Calculated properties

CoFe2ScIn2AlO10 in R3m / r²SCAN+U / mean atomic volume 11.4 A^3/atom
InTi₃N₃ in No. 129 / r2SCAN / net magnetic moment μ 0.00 μ_B/atom